Relaxed structures from a DFT study of MoI4 adsorbed on Si-terminated tetragonal MoSi2(112) precovered with 4.0 N(CH3)2 per nm²

They can include metastable forms and reference structures, such as a clean host or a free molecule. Learned potentials proposed many of the starting structures, and made any amorphous part.

A slab (C10H30I4Mo25N5Si60, net moment 2.2 μB), relaxed in rev-vdW-DF2 with the first 48 atoms held:
134
Lattice="12.8556 0 0 -3.222 9.6417 0 0 0 30" pbc="T T F"
Si 3.178 3.18 6
Si 9.606 3.18 6
Si -0.039 6.394 6
Si 6.389 6.394 6
Si 3.172 9.608 6
Si 9.6 9.608 6
Si 5.609 2.397 6.673
Si 12.036 2.397 6.673
Si 2.392 5.611 6.673
Si 8.82 5.611 6.673
Si -0.825 8.825 6.673
Si 5.603 8.825 6.673
Mo 1.581 1.583 7.321
Mo 8.009 1.583 7.321
Mo 4.793 4.797 7.321
Mo 11.22 4.797 7.321
Mo 1.576 8.011 7.321
Mo 8.004 8.011 7.321
Si 3.982 0.769 7.968
Si 10.41 0.769 7.968
Si 0.765 3.983 7.968
Si 7.193 3.983 7.968
Si 3.977 7.197 7.968
Si 10.404 7.197 7.968
Si 3.196 3.199 8.641
Si 9.624 3.199 8.641
Si -0.02 6.413 8.641
Si 6.407 6.413 8.641
Si 3.191 9.627 8.641
Si 9.619 9.627 8.641
Mo 5.597 2.385 9.289
Mo 12.024 2.385 9.289
Mo 2.38 5.599 9.289
Mo 8.808 5.599 9.289
Mo -0.836 8.813 9.289
Mo 5.591 8.813 9.289
Si 1.57 1.571 9.937
Si 7.997 1.571 9.937
Si 4.781 4.785 9.937
Si 11.209 4.785 9.937
Si 1.564 7.999 9.937
Si 7.992 7.999 9.937
Si 4 0.787 10.609
Si 10.428 0.787 10.609
Si 0.784 4.001 10.609
Si 7.212 4.001 10.609
Si 3.995 7.215 10.609
Si 10.423 7.215 10.609
Mo 3.188 3.2 11.248
Mo 9.625 3.193 11.241
Mo -0.019 6.408 11.258
Mo 6.407 6.412 11.256
Mo 3.197 9.628 11.259
Mo 9.62 9.628 11.253
Si 12.04 2.411 11.839
Si 5.609 2.414 11.872
Si 2.403 5.617 11.864
Si 8.822 5.619 11.865
Si -0.821 8.834 11.867
Si 5.606 8.829 11.867
Si 1.595 1.571 12.737
Si 8.02 1.573 12.743
Si 4.782 4.772 12.793
Si 11.21 4.786 12.752
Si 1.576 8.009 12.764
Si 7.997 8 12.764
Mo 4.014 0.799 13.123
Mo 10.448 0.8 13.136
Mo 7.237 4.015 13.138
Mo 3.997 7.215 13.135
Mo 10.425 7.213 13.128
Mo 0.807 4.03 13.165
Si 3.181 3.135 13.846
Si 9.605 3.143 13.828
Si -0.053 6.38 13.839
Si 6.389 6.353 13.839
Si 3.201 9.577 13.844
Si 9.632 9.552 13.845
Si -0.691 2.353 14.294
Si 5.816 2.332 14.471
Si 2.511 5.64 14.501
Si 8.988 5.566 14.49
Si 5.797 8.719 14.477
Si -0.635 8.757 14.473
H 1.544 1.135 16.201
N 5.633 2.396 16.208
H 5.603 4.511 16.214
N 9.071 5.504 16.22
N 2.433 5.649 16.236
N 5.874 8.833 16.216
N -0.671 8.919 16.212
H 7.873 0.914 16.316
H 0.938 4.176 16.322
H 10.439 7.095 16.31
H 7.831 3.813 16.448
H 3.923 7.122 16.412
H 7.26 7.257 16.427
H 5.343 0.323 16.48
H 0.629 7.311 16.566
C 1.675 0.248 16.843
H 4.126 3.732 16.845
C 5.23 3.661 16.805
C 8.329 0.161 16.976
C 5.122 1.277 16.979
C 1.572 4.764 17
C 9.945 6.377 16.98
C 6.701 7.976 17.044
H 4.026 1.351 17.104
C 8.34 4.572 17.058
C 3.287 6.494 17.053
C 0.029 8.041 17.128
H -2.553 9.47 17.056
I 11.467 2.349 17.267
H 10.72 5.784 17.504
H 2.159 4.062 17.625
H 7.432 8.575 17.622
H 4.301 9.306 17.553
H 8.973 0.694 17.697
H 9.028 4.057 17.75
H 7.587 5.102 17.673
H 0.915 5.334 17.684
H 3.937 5.887 17.711
H 9.38 6.941 17.747
H 2.685 7.152 17.707
H 2.099 0.585 17.805
H 5.619 3.745 17.836
H 6.087 7.41 17.773
H -0.665 7.489 17.79
H 0.711 8.617 17.783
H 5.585 1.265 17.983
Mo 11.522 2.183 19.897
I 9.359 9.519 20.471
I 9.065 2.297 20.74
I 0 4.221 20.799

A slab (C10H30I4Mo25N5Si60, net moment 2.4 μB), relaxed in rev-vdW-DF2 with the first 48 atoms held:
134
Lattice="12.8556 0 0 -3.222 9.6417 0 0 0 30" pbc="T T F"
Si 3.178 3.18 6
Si 9.606 3.18 6
Si -0.039 6.394 6
Si 6.389 6.394 6
Si 3.172 9.608 6
Si 9.6 9.608 6
Si 5.609 2.397 6.673
Si 12.036 2.397 6.673
Si 2.392 5.611 6.673
Si 8.82 5.611 6.673
Si -0.825 8.825 6.673
Si 5.603 8.825 6.673
Mo 1.581 1.583 7.321
Mo 8.009 1.583 7.321
Mo 4.793 4.797 7.321
Mo 11.22 4.797 7.321
Mo 1.576 8.011 7.321
Mo 8.004 8.011 7.321
Si 3.982 0.769 7.968
Si 10.41 0.769 7.968
Si 0.765 3.983 7.968
Si 7.193 3.983 7.968
Si 3.977 7.197 7.968
Si 10.404 7.197 7.968
Si 3.196 3.199 8.641
Si 9.624 3.199 8.641
Si -0.02 6.413 8.641
Si 6.407 6.413 8.641
Si 3.191 9.627 8.641
Si 9.619 9.627 8.641
Mo 5.597 2.385 9.289
Mo 12.024 2.385 9.289
Mo 2.38 5.599 9.289
Mo 8.808 5.599 9.289
Mo -0.836 8.813 9.289
Mo 5.591 8.813 9.289
Si 1.57 1.571 9.937
Si 7.997 1.571 9.937
Si 4.781 4.785 9.937
Si 11.209 4.785 9.937
Si 1.564 7.999 9.937
Si 7.992 7.999 9.937
Si 4 0.787 10.609
Si 10.428 0.787 10.609
Si 0.784 4.001 10.609
Si 7.212 4.001 10.609
Si 3.995 7.215 10.609
Si 10.423 7.215 10.609
Mo 3.198 9.624 11.245
Mo 3.185 3.198 11.253
Mo 9.631 3.174 11.257
Mo -0.015 6.405 11.265
Mo 6.407 6.412 11.259
Mo 9.601 9.636 11.27
Si 5.595 8.85 11.825
Si 5.618 2.408 11.868
Si 12.023 2.412 11.851
Si 2.398 5.609 11.86
Si 8.827 5.62 11.868
Si -0.818 8.831 11.867
Si 1.619 1.577 12.721
Si 8.017 1.568 12.744
Si 8.014 7.984 12.731
Si 4.78 4.769 12.753
Si 11.228 4.782 12.769
Si 1.577 7.999 12.754
Mo 4.017 0.796 13.112
Mo 7.241 4.002 13.141
Mo 4.001 7.219 13.121
Mo 10.436 7.215 13.127
Mo 10.45 0.804 13.245
Mo 0.819 4.036 13.187
Si 9.624 3.164 13.827
Si -3.167 9.533 13.846
Si 3.181 9.578 13.813
Si 3.217 3.135 13.855
Si 6.426 6.258 13.857
Si -0.036 6.375 13.857
Si 5.84 8.518 14.226
Si -0.513 2.268 14.313
Si 5.815 2.295 14.475
Si 9.102 5.525 14.501
Si 2.595 5.612 14.504
Si -0.544 8.725 14.483
N 6.504 9.522 15.527
H 8.06 1.182 15.737
H 8.133 8.184 15.787
H 1.889 1.247 16.101
N 5.733 2.279 16.222
N 9.062 5.566 16.23
N 2.632 5.667 16.241
N -0.562 8.925 16.218
H 5.421 4.366 16.295
H 3.945 7.307 16.301
H 5.753 0.176 16.447
C 8.823 0.697 16.356
H 7.767 3.918 16.436
H 10.401 7.181 16.352
C 7.526 8.883 16.378
H 1.444 3.959 16.476
H 0.385 7.103 16.651
H 11.401 0.007 16.824
C 1.945 0.403 16.809
H 9.398 1.473 16.878
C 5.242 3.466 16.902
C 5.527 1.085 17.024
C 8.237 4.7 17.049
C 9.858 6.492 17.014
C 3.432 6.621 16.991
H 0.913 0.125 17.103
H 8.332 0.062 17.116
H 4.153 3.383 17.081
C 1.873 4.766 17.084
C -0.019 7.981 17.175
H 7.035 8.325 17.198
I 11.689 2.985 17.274
H 4.481 1.016 17.37
H 1.045 5.282 17.605
H 7.442 5.281 17.557
H 10.588 5.942 17.637
H 4.192 6.104 17.608
H 2.455 0.758 17.722
H 9.221 7.084 17.7
H 2.801 7.219 17.675
H 8.843 4.211 17.831
H 0.802 8.438 17.76
H 6.181 1.106 17.916
H 5.74 3.591 17.881
H 2.513 4.313 17.864
H -0.782 7.639 17.898
Mo 11.297 2.361 19.81
I 12.564 0.103 20.179
I 8.747 2.03 20.235
I -0.813 4.48 21.132

A slab (C10H30I4Mo25N5Si60, net moment 1.1 μB), relaxed in rev-vdW-DF2 with the first 48 atoms held:
134
Lattice="12.8556 0 0 -3.222 9.6417 0 0 0 30" pbc="T T F"
Si 3.178 3.18 6
Si 9.606 3.18 6
Si -0.039 6.394 6
Si 6.389 6.394 6
Si 3.172 9.608 6
Si 9.6 9.608 6
Si 5.609 2.397 6.673
Si 12.036 2.397 6.673
Si 2.392 5.611 6.673
Si 8.82 5.611 6.673
Si -0.825 8.825 6.673
Si 5.603 8.825 6.673
Mo 1.581 1.583 7.321
Mo 8.009 1.583 7.321
Mo 4.793 4.797 7.321
Mo 11.22 4.797 7.321
Mo 1.576 8.011 7.321
Mo 8.004 8.011 7.321
Si 3.982 0.769 7.968
Si 10.41 0.769 7.968
Si 0.765 3.983 7.968
Si 7.193 3.983 7.968
Si 3.977 7.197 7.968
Si 10.404 7.197 7.968
Si 3.196 3.199 8.641
Si 9.624 3.199 8.641
Si -0.02 6.413 8.641
Si 6.407 6.413 8.641
Si 3.191 9.627 8.641
Si 9.619 9.627 8.641
Mo 5.597 2.385 9.289
Mo 12.024 2.385 9.289
Mo 2.38 5.599 9.289
Mo 8.808 5.599 9.289
Mo -0.836 8.813 9.289
Mo 5.591 8.813 9.289
Si 1.57 1.571 9.937
Si 7.997 1.571 9.937
Si 4.781 4.785 9.937
Si 11.209 4.785 9.937
Si 1.564 7.999 9.937
Si 7.992 7.999 9.937
Si 4 0.787 10.609
Si 10.428 0.787 10.609
Si 0.784 4.001 10.609
Si 7.212 4.001 10.609
Si 3.995 7.215 10.609
Si 10.423 7.215 10.609
Mo 3.163 9.602 11.247
Mo 9.616 9.613 11.232
Mo 3.198 3.183 11.278
Mo 9.612 3.193 11.264
Mo -0.042 6.425 11.286
Mo 6.408 6.406 11.258
Si 2.396 5.616 11.809
Si 8.798 5.609 11.835
Si 12.046 2.366 11.91
Si -0.834 8.841 11.903
Si 5.622 2.366 12.011
Si 5.59 8.863 11.96
Si 4.827 4.803 12.637
Si 11.202 4.796 12.603
Si 1.587 1.615 12.726
Si 1.581 8.031 12.715
Si 8.031 8.044 12.653
Si 7.99 1.566 12.797
Mo 0.784 4.039 13.105
Mo 3.988 7.216 13.122
Mo 4.001 0.775 13.207
Mo 10.488 0.791 13.181
Mo 7.22 4.042 13.237
Mo 10.427 7.224 13.171
Si 6.441 0.023 13.848
Si 12.846 0.005 13.775
Si 9.62 3.194 13.794
Si 3.094 3.295 13.832
Si 6.461 6.446 13.779
Si -0.125 6.271 13.897
Si 8.876 5.652 14.333
Si 2.368 5.754 14.282
Si -0.777 8.841 14.492
Si -0.939 2.928 14.616
Si 5.317 8.117 15.073
Si 4.661 2.186 15.199
N 6.598 9.477 15.181
H 8.275 1.194 15.435
N 6.077 3.403 15.396
H 4.84 5.159 15.406
H 8.302 8.243 15.561
C 9.189 0.915 15.953
H 9.86 1.767 15.979
C 5.614 4.671 16.008
C 7.726 9.043 16.039
H 6.48 5.337 16.107
Mo -1.003 6.908 16.143
H 11.6 0.266 16.211
H 1.294 3.121 16.166
H 6.963 1.727 16.369
N -0.811 3.081 16.375
H 7.955 3.222 16.403
C 6.937 2.813 16.46
H 3.317 9.182 16.623
I 1.629 6.387 16.744
N 4.93 7.853 16.778
N 4.123 1.941 16.854
I 9.305 5.874 16.878
H 8.986 0.615 16.992
C 0.526 3.075 16.95
H 5.223 4.507 17.02
H 7.368 8.698 17.022
I -1.807 9.37 17.01
H 1.42 9.544 16.961
H 10.069 3.128 17.176
H 3.216 3.828 17.197
H 6.583 6.685 17.446
C 3.933 8.706 17.394
H 0.68 2.156 17.542
C 11.097 2.91 17.474
H 6.529 3.039 17.46
C 4.541 0.776 17.617
H 0.645 3.923 17.643
C 3.6 2.962 17.75
C 5.698 7.2 17.829
H 11.147 1.888 17.9
H 4.395 9.499 18.019
H 3.267 8.135 18.063
H 5.497 0.953 18.151
H 2.772 2.539 18.345
H 11.359 3.621 18.275
H 3.785 0.527 18.378
H 5.069 6.468 18.373
H 4.36 3.318 18.479
H 6.046 7.941 18.578
I -0.924 6.486 19.031

A slab (C10H30I4Mo25N5Si60, net moment 2.2 μB), relaxed in rev-vdW-DF2 with the first 48 atoms held:
134
Lattice="12.8556 0 0 -3.222 9.6417 0 0 0 30" pbc="T T F"
Si 3.178 3.18 6
Si 9.606 3.18 6
Si -0.039 6.394 6
Si 6.389 6.394 6
Si 3.172 9.608 6
Si 9.6 9.608 6
Si 5.609 2.397 6.673
Si 12.036 2.397 6.673
Si 2.392 5.611 6.673
Si 8.82 5.611 6.673
Si -0.825 8.825 6.673
Si 5.603 8.825 6.673
Mo 1.581 1.583 7.321
Mo 8.009 1.583 7.321
Mo 4.793 4.797 7.321
Mo 11.22 4.797 7.321
Mo 1.576 8.011 7.321
Mo 8.004 8.011 7.321
Si 3.982 0.769 7.968
Si 10.41 0.769 7.968
Si 0.765 3.983 7.968
Si 7.193 3.983 7.968
Si 3.977 7.197 7.968
Si 10.404 7.197 7.968
Si 3.196 3.199 8.641
Si 9.624 3.199 8.641
Si -0.02 6.413 8.641
Si 6.407 6.413 8.641
Si 3.191 9.627 8.641
Si 9.619 9.627 8.641
Mo 5.597 2.385 9.289
Mo 12.024 2.385 9.289
Mo 2.38 5.599 9.289
Mo 8.808 5.599 9.289
Mo -0.836 8.813 9.289
Mo 5.591 8.813 9.289
Si 1.57 1.571 9.937
Si 7.997 1.571 9.937
Si 4.781 4.785 9.937
Si 11.209 4.785 9.937
Si 1.564 7.999 9.937
Si 7.992 7.999 9.937
Si 4 0.787 10.609
Si 10.428 0.787 10.609
Si 0.784 4.001 10.609
Si 7.212 4.001 10.609
Si 3.995 7.215 10.609
Si 10.423 7.215 10.609
Mo 3.188 3.2 11.248
Mo 9.625 3.193 11.241
Mo -0.019 6.408 11.258
Mo 6.407 6.412 11.256
Mo 3.197 9.628 11.259
Mo 9.62 9.627 11.253
Si 12.04 2.411 11.839
Si 5.609 2.414 11.872
Si 2.403 5.617 11.864
Si 8.823 5.619 11.865
Si -0.821 8.834 11.867
Si 5.606 8.829 11.867
Si 1.595 1.57 12.737
Si 8.02 1.573 12.742
Si 4.783 4.772 12.791
Si 11.211 4.785 12.752
Si 1.577 8.008 12.764
Si 7.998 8 12.763
Mo 4.015 0.798 13.123
Mo 10.449 0.799 13.136
Mo 7.237 4.015 13.138
Mo 3.997 7.215 13.135
Mo 10.425 7.212 13.129
Mo 0.807 4.029 13.165
Si 3.182 3.134 13.845
Si 9.605 3.141 13.827
Si -0.052 6.378 13.84
Si 6.39 6.351 13.839
Si 3.201 9.575 13.844
Si 9.632 9.55 13.845
Si -0.687 2.349 14.294
Si 5.822 2.326 14.471
Si 2.517 5.634 14.501
Si 8.992 5.562 14.491
Si 5.805 8.713 14.477
Si -0.627 8.751 14.472
H 1.56 1.135 16.194
N 5.64 2.389 16.208
H 5.607 4.503 16.216
N 9.074 5.5 16.22
N 2.44 5.641 16.236
N 5.883 8.827 16.216
N -0.664 8.915 16.212
H 7.888 0.912 16.314
H 0.964 4.149 16.322
H 10.439 7.094 16.311
H 7.838 3.806 16.449
H 3.921 7.123 16.411
H 7.258 7.241 16.43
H 5.355 0.315 16.478
H 0.614 7.291 16.571
C 1.687 0.25 16.84
C 5.237 3.652 16.808
H 4.133 3.721 16.851
C 8.341 0.158 16.974
C 5.136 1.267 16.981
C 1.583 4.752 17
C 9.948 6.374 16.98
C 6.703 7.965 17.045
H 4.041 1.34 17.114
C 8.345 4.566 17.059
C 3.289 6.491 17.053
C 0.027 8.033 17.131
H -2.542 9.478 17.055
I 11.474 2.346 17.266
H 10.724 5.781 17.502
H 2.174 4.065 17.638
H 7.438 8.559 17.623
H 4.312 9.307 17.552
H 8.987 0.689 17.695
H 9.035 4.052 17.749
H 7.592 5.095 17.674
H 0.911 5.319 17.672
H 3.942 5.888 17.711
H 9.382 6.935 17.749
H 2.683 7.146 17.707
H 2.114 0.59 17.8
H 5.629 3.735 17.838
H 6.084 7.404 17.775
H -0.673 7.496 17.798
H 0.719 8.603 17.78
H 5.607 1.254 17.982
Mo 11.525 2.19 19.896
I 9.391 9.541 20.477
I 9.067 2.28 20.736
I -0.027 4.251 20.794

A slab (C10H30I4Mo25N5Si60, net moment 1.1 μB), relaxed in rev-vdW-DF2 with the first 48 atoms held:
134
Lattice="12.8556 0 0 -3.222 9.6417 0 0 0 30" pbc="T T F"
Si 3.178 3.18 6
Si 9.606 3.18 6
Si -0.039 6.394 6
Si 6.389 6.394 6
Si 3.172 9.608 6
Si 9.6 9.608 6
Si 5.609 2.397 6.673
Si 12.036 2.397 6.673
Si 2.392 5.611 6.673
Si 8.82 5.611 6.673
Si -0.825 8.825 6.673
Si 5.603 8.825 6.673
Mo 1.581 1.583 7.321
Mo 8.009 1.583 7.321
Mo 4.793 4.797 7.321
Mo 11.22 4.797 7.321
Mo 1.576 8.011 7.321
Mo 8.004 8.011 7.321
Si 3.982 0.769 7.968
Si 10.41 0.769 7.968
Si 0.765 3.983 7.968
Si 7.193 3.983 7.968
Si 3.977 7.197 7.968
Si 10.404 7.197 7.968
Si 3.196 3.199 8.641
Si 9.624 3.199 8.641
Si -0.02 6.413 8.641
Si 6.407 6.413 8.641
Si 3.191 9.627 8.641
Si 9.619 9.627 8.641
Mo 5.597 2.385 9.289
Mo 12.024 2.385 9.289
Mo 2.38 5.599 9.289
Mo 8.808 5.599 9.289
Mo -0.836 8.813 9.289
Mo 5.591 8.813 9.289
Si 1.57 1.571 9.937
Si 7.997 1.571 9.937
Si 4.781 4.785 9.937
Si 11.209 4.785 9.937
Si 1.564 7.999 9.937
Si 7.992 7.999 9.937
Si 4 0.787 10.609
Si 10.428 0.787 10.609
Si 0.784 4.001 10.609
Si 7.212 4.001 10.609
Si 3.995 7.215 10.609
Si 10.423 7.215 10.609
Mo 3.163 9.601 11.242
Mo 9.611 9.613 11.232
Mo 3.196 3.188 11.274
Mo 9.618 3.186 11.265
Mo -0.037 6.422 11.287
Mo 6.407 6.411 11.258
Si 2.398 5.62 11.815
Si 8.803 5.613 11.826
Si 12.039 2.362 11.903
Si -0.833 8.834 11.895
Si 5.626 2.365 11.995
Si 5.588 8.863 11.977
Si 4.823 4.809 12.638
Si 11.207 4.782 12.617
Si 8.037 8.047 12.646
Si 1.586 1.611 12.711
Si 1.588 8.032 12.705
Si 7.982 1.549 12.828
Mo 0.784 4.028 13.106
Mo 3.991 0.776 13.174
Mo 10.484 0.785 13.217
Mo 7.218 4.045 13.204
Mo 3.99 7.229 13.155
Mo 10.434 7.224 13.165
Si 0.01 0.013 13.768
Si 9.628 3.17 13.8
Si 3.097 3.275 13.829
Si 6.506 6.4 13.768
Si 6.42 0.018 13.853
Si -0.109 6.267 13.889
Si 8.966 5.567 14.315
Si 2.396 5.717 14.291
Si -0.777 8.856 14.478
Si -0.885 2.794 14.604
Si 4.734 2.165 15.121
Si 5.426 7.953 15.146
N 6.11 3.437 15.253
N 6.643 9.366 15.268
H 8.453 8.238 15.469
H 7.524 1.984 15.572
H 4.768 5.084 15.561
H 8.085 0.546 16.044
H 9.465 1.666 15.999
C 5.638 4.606 16.025
C 7.854 8.967 16.027
C 7.136 2.831 16.117
H 6.464 5.324 16.08
Mo -0.937 6.934 16.137
H 11.676 0.224 16.217
C 9.161 0.641 16.193
H 1.33 3.041 16.213
H 7.945 3.551 16.311
N -0.777 2.936 16.357
H 1.623 9.497 16.748
N 4.277 1.875 16.786
I 9.448 5.82 16.85
I 1.645 6.276 16.757
H 3.345 8.746 16.802
N 5.102 7.608 16.855
C 0.537 3.006 16.973
H 7.591 8.535 17.003
I -1.72 9.389 17.024
H 6.721 2.513 17.092
H 10.079 2.976 17.072
H 5.394 4.32 17.057
H 9.377 0.394 17.243
H 3.289 3.701 17.218
C 11.095 2.792 17.423
C 4.742 0.68 17.467
H 6.869 6.577 17.462
C 4.06 8.358 17.531
H 0.702 2.123 17.615
H 0.606 3.886 17.631
C 3.705 2.823 17.729
H 11.148 1.792 17.895
C 5.976 7.046 17.879
H 5.709 0.842 17.984
H 4.473 9.209 18.111
H 4.012 0.358 18.228
H 11.311 3.541 18.206
H 2.891 2.336 18.295
H 3.514 7.724 18.25
H 4.446 3.174 18.478
H 5.427 6.289 18.474
H 6.311 7.828 18.592
I -0.872 6.513 19.049

A slab (C10H30I4Mo25N5Si60, net moment 2.2 μB), relaxed in rev-vdW-DF2 with the first 48 atoms held:
134
Lattice="12.8556 0 0 -3.222 9.6417 0 0 0 30" pbc="T T F"
Si 3.178 3.18 6
Si 9.606 3.18 6
Si -0.039 6.394 6
Si 6.389 6.394 6
Si 3.172 9.608 6
Si 9.6 9.608 6
Si 5.609 2.397 6.673
Si 12.036 2.397 6.673
Si 2.392 5.611 6.673
Si 8.82 5.611 6.673
Si -0.825 8.825 6.673
Si 5.603 8.825 6.673
Mo 1.581 1.583 7.321
Mo 8.009 1.583 7.321
Mo 4.793 4.797 7.321
Mo 11.22 4.797 7.321
Mo 1.576 8.011 7.321
Mo 8.004 8.011 7.321
Si 3.982 0.769 7.968
Si 10.41 0.769 7.968
Si 0.765 3.983 7.968
Si 7.193 3.983 7.968
Si 3.977 7.197 7.968
Si 10.404 7.197 7.968
Si 3.196 3.199 8.641
Si 9.624 3.199 8.641
Si -0.02 6.413 8.641
Si 6.407 6.413 8.641
Si 3.191 9.627 8.641
Si 9.619 9.627 8.641
Mo 5.597 2.385 9.289
Mo 12.024 2.385 9.289
Mo 2.38 5.599 9.289
Mo 8.808 5.599 9.289
Mo -0.836 8.813 9.289
Mo 5.591 8.813 9.289
Si 1.57 1.571 9.937
Si 7.997 1.571 9.937
Si 4.781 4.785 9.937
Si 11.209 4.785 9.937
Si 1.564 7.999 9.937
Si 7.992 7.999 9.937
Si 4 0.787 10.609
Si 10.428 0.787 10.609
Si 0.784 4.001 10.609
Si 7.212 4.001 10.609
Si 3.995 7.215 10.609
Si 10.423 7.215 10.609
Mo 9.624 3.193 11.248
Mo 6.401 6.412 11.238
Mo 3.192 9.624 11.247
Mo 3.199 3.198 11.252
Mo -0.019 6.414 11.257
Mo 9.614 9.629 11.263
Si 5.616 8.832 11.844
Si 5.621 2.393 11.867
Si 12.035 2.411 11.87
Si 2.391 5.618 11.863
Si 8.834 5.618 11.865
Si -0.823 8.832 11.878
Si 4.786 4.791 12.733
Si 1.576 8.003 12.748
Si 1.589 1.575 12.763
Si 7.987 1.586 12.754
Si 11.209 4.782 12.801
Si 8.002 8.005 12.755
Mo 4.017 0.794 13.134
Mo 0.808 4.014 13.144
Mo 7.223 4.026 13.123
Mo 4.007 7.221 13.145
Mo 10.421 7.216 13.136
Mo 10.441 0.806 13.157
Si 3.187 3.146 13.832
Si 9.573 3.171 13.836
Si -0.043 6.37 13.835
Si 6.367 6.381 13.81
Si 3.129 9.602 13.847
Si 9.63 9.588 13.847
Si 5.61 8.894 14.295
Si -0.676 2.4 14.481
Si 5.628 2.551 14.47
Si 2.539 5.572 14.488
Si 8.785 5.744 14.497
Si -0.649 8.746 14.509
N 5.785 2.348 16.198
N 11.944 2.458 16.211
H 7.868 2.721 16.192
N 2.659 5.512 16.22
N 8.608 5.889 16.218
H -0.639 4.552 16.273
H 3.791 7.284 16.33
N -0.673 8.772 16.261
H 11.437 0.418 16.442
H 1.447 0.936 16.356
H 1.617 3.688 16.44
H 6.779 4.835 16.367
H 10.317 7.105 16.374
H 3.788 1.777 16.513
H 0.557 7.072 16.494
H 7.407 1.073 16.708
C 7.117 2.144 16.753
C -1.147 3.754 16.836
H 4.986 0.525 16.941
C 11.243 1.394 16.91
C 4.782 1.617 16.949
H 10.145 1.556 16.909
H 10.624 3.99 16.86
C 1.789 0.118 17.008
C 2.172 4.419 17.045
C 7.457 5.442 16.983
C 3.456 6.461 16.978
C 9.499 6.725 17.003
C 0.013 7.81 17.102
H 4.35 5.97 17.411
H 6.895 6.314 17.372
H 8.95 7.589 17.429
H 3.018 3.902 17.537
H -2.328 9.309 17.481
H 2.399 0.556 17.819
H 7.148 2.456 17.811
H 1.503 4.795 17.841
H 2.87 6.887 17.814
H -0.693 7.268 17.762
H 0.752 8.315 17.756
H -0.776 3.756 17.877
H 7.775 4.838 17.854
H 9.929 6.158 17.852
H 11.579 1.351 17.961
H 4.77 1.955 18.001
I 5.641 8.757 18.874
I 9.502 3.044 20.314
I 9.299 9.604 20.733
Mo 9.981 0.523 20.753
I 5.751 9.517 23.044

A slab (C10H30Mo24N5Si60), relaxed in rev-vdW-DF2 with the first 48 atoms held:
129
Lattice="12.8556 0 0 -3.222 9.6417 0 0 0 30" pbc="T T F"
Si 3.178 3.18 6
Si 9.606 3.18 6
Si -0.039 6.394 6
Si 6.389 6.394 6
Si 3.172 9.608 6
Si 9.6 9.608 6
Si 5.609 2.397 6.673
Si 12.036 2.397 6.673
Si 2.392 5.611 6.673
Si 8.82 5.611 6.673
Si -0.825 8.825 6.673
Si 5.603 8.825 6.673
Mo 1.581 1.583 7.321
Mo 8.009 1.583 7.321
Mo 4.793 4.797 7.321
Mo 11.22 4.797 7.321
Mo 1.576 8.011 7.321
Mo 8.004 8.011 7.321
Si 3.982 0.769 7.968
Si 10.41 0.769 7.968
Si 0.765 3.983 7.968
Si 7.193 3.983 7.968
Si 3.977 7.197 7.968
Si 10.404 7.197 7.968
Si 3.196 3.199 8.641
Si 9.624 3.199 8.641
Si -0.02 6.413 8.641
Si 6.407 6.413 8.641
Si 3.191 9.627 8.641
Si 9.619 9.627 8.641
Mo 5.597 2.385 9.289
Mo 12.024 2.385 9.289
Mo 2.38 5.599 9.289
Mo 8.808 5.599 9.289
Mo -0.836 8.813 9.289
Mo 5.591 8.813 9.289
Si 1.57 1.571 9.937
Si 7.997 1.571 9.937
Si 4.781 4.785 9.937
Si 11.209 4.785 9.937
Si 1.564 7.999 9.937
Si 7.992 7.999 9.937
Si 4 0.787 10.609
Si 10.428 0.787 10.609
Si 0.784 4.001 10.609
Si 7.212 4.001 10.609
Si 3.995 7.215 10.609
Si 10.423 7.215 10.609
Mo 9.626 3.193 11.235
Mo 3.188 3.201 11.253
Mo -0.019 6.408 11.261
Mo 6.407 6.411 11.254
Mo 3.197 9.625 11.255
Mo 9.619 9.627 11.254
Si 12.047 2.406 11.846
Si 5.608 2.414 11.874
Si 2.402 5.614 11.869
Si 8.825 5.618 11.861
Si -0.821 8.836 11.867
Si 5.605 8.826 11.864
Si 1.594 1.573 12.749
Si 8.024 1.57 12.729
Si 11.21 4.79 12.744
Si 4.786 4.771 12.792
Si 1.575 8.006 12.764
Si 8 7.998 12.755
Mo 4.018 0.796 13.122
Mo 10.448 0.797 13.135
Mo 7.242 4.011 13.133
Mo 4.001 7.215 13.144
Mo 10.424 7.214 13.129
Mo 0.805 4.027 13.175
Si 9.608 3.152 13.811
Si 6.403 6.343 13.834
Si -0.056 6.386 13.844
Si 3.201 9.56 13.835
Si 9.631 9.555 13.844
Si 3.197 3.131 13.853
Si -0.747 2.385 14.297
Si 5.898 2.272 14.471
Si 2.513 5.623 14.51
Si 8.977 5.565 14.48
Si 5.824 8.701 14.467
Si -0.641 8.769 14.472
H 1.618 1.205 16.124
H 8.59 1.227 16.196
N 5.822 2.321 16.22
H 5.669 4.423 16.235
N 9.1 5.453 16.211
N 5.886 8.823 16.217
N -0.651 8.966 16.215
H 0.978 4.084 16.349
N 2.422 5.611 16.25
H 10.279 7.189 16.332
H 8.021 3.648 16.399
H 3.814 7.179 16.442
H 5.839 0.232 16.524
H 6.445 6.82 16.587
H 0.468 7.233 16.601
C 1.808 0.39 16.84
C 9.119 0.501 16.83
C 5.378 3.555 16.847
H 10.152 0.878 16.995
C 5.524 1.157 17.032
H 4.275 3.572 16.959
C 8.669 4.308 16.991
C 1.604 4.69 17.018
C 9.973 6.337 16.956
C 3.255 6.472 17.072
C 6.482 7.809 17.068
C -0.018 8.056 17.146
H 0.828 0.03 17.22
H 4.443 1.078 17.249
H 9.543 3.719 17.34
H 10.885 5.802 17.288
H 7.546 8.034 17.287
H 2.23 4.006 17.626
H 2.362 0.816 17.697
H 0.941 5.237 17.716
H 3.976 5.882 17.67
H 0.758 8.573 17.743
H 8.608 0.463 17.81
H 2.637 7.054 17.783
H 5.827 3.665 17.852
H 8.11 4.636 17.888
H 9.464 6.724 17.861
H -0.745 7.625 17.86
H 6.065 1.218 17.996
H 5.944 7.749 18.032
